Simulation summary

Bis(ethylcyclopentadienyl)ruthenium adsorbed on a full inhibitor layer of p-toluidine (bound by toluidine → C7H8N* + ½ H2; 1.9 per nm²) on bare Ru(0001) slab (1.57 nm² cell) was studied in rev-vdW-DF2//r2SCAN+rVV10 (remark: not checked against measurements), where its molecular adsorption energy (negative if bound) equals -0.75 eV.